Calculated properties

Formula	Symmetry	Case	Theory	Result
CdZnO2	P3m1	-	GGA-PBEsol	a 3.379 Å; unit-cell edge length c 5.637 Å; volumetric mass density 6.249 g/cm3; average nearest-neighbor distance ⟨dNN⟩ 2.018 Å; shortest bond length from Zn to its first coordination sphere 1.939 Å; largest Zn–ligand distance in the first coordination shell 2.033 Å
ordered NaMnAs0.5Sb0.5	#99	-2.25% biaxial strain in the (001) plane	GGA-PBEsol	magnetization M 0.00 μB/atom
Zr3Al3C5	#194	-3% biaxial strain in the (10-10) plane	GGA-PBEsol	mean atomic volume 11.5 Å³ per atom
InGaAlN3	#44	-	PET-MAD-S 1.6 (machine-learned potential)	mean atomic volume 10.1 Å³ per atom